Formula & Symmetry & Case & Method & Remark & Result \\
\hline
Hf3VFe8 & R3m, no. 160 & - & DFT-PBEsol & doubtful & net magnetic moment 0.91 μB per atom \\
Ba4In4AsP3 & Pm, no. 6 & - & DFT-r2SCAN & - & volume 30.9 Å³ per atom \\
Ba3ZnO4 & Amm2 & - & DFT-HSE06 & - & mean electron effective mass 0.43 electron masses \\
zinc germanium arsenide & Ama2, no. 40 & - & DFT (LDA) & - & density of states within about 0.4 eV of the Fermi level 0.123 states/eV per atom \\
carbon disulfide & P42/mnm, no. 136 & - & vdW-DF2 & - & volume 28.4 Å³ per atom \\
SrPb2Se3 & Immm, no. 71 & - & LDA (VWN) & doubtful & hole mass (harmonic mean over directions) 0.247 m_e \\
Ti2ZrMoS8 & P2/m, no. 10 & ε = -2.25% along [100], all other strain components zero & HSE12 & - & largest spin moment on one atom 1.517 μB \\
UV2 & Fd-3m, no. 227 & - & DFT-PBEsol & - & lowest optical phonon at the zone centre (negative if imaginary) 96.57 cm⁻¹ \\